Computed values

compound, space group, case, functional, remark, result
monoclinic hafnium oxide, P2_1/c, (F_O–Ba_Hf) defect complex, DFT-HSE06, the host may rearrange around Ba_Hf–F_O(+2); a lower state of Ba_Hf–F_O(+2) may be missing; the host may rearrange around Ba_Hf(+1); a lower state of Ba_Hf(+1) may be missing, binding energy of the complex (positive means attraction) for Fermi level at the host's own trapped hole's level 0.44 eV
monoclinic zirconia, P2_1/c, (H_i–Sr_Zr) defect complex, DFT-HSE06, the host may rearrange around Sr_Zr(0), binding energy of the complex (positive means attraction) for neutral defects 4.04 eV
alpha-quartz silica, -, (K_i–S_O) defect complex, DFT-HSE06, S_O–K_i(+1) is lower with its parts further apart, binding energy of the complex (positive means attraction) for S_O⁰ + K_i¹⁺ -> (S_O-K_i)¹⁺ 0.01 eV
beta-gallium oxide, C2/m, (Ga_i–S_O) defect complex, PBE0, -, binding energy of the complex (positive means attraction) for S_O⁰ + Ga_i¹⁺ -> (S_O-Ga_i)¹⁺ 0.23 eV
α-alumina, R-3c, (Zr_Al–Y_Al) defect complex, PBE0, -, binding energy of the complex (positive means attraction) for Y_Al⁰ + Zr_Al⁰ -> (Y_Al-Zr_Al)⁰ 0.37 eV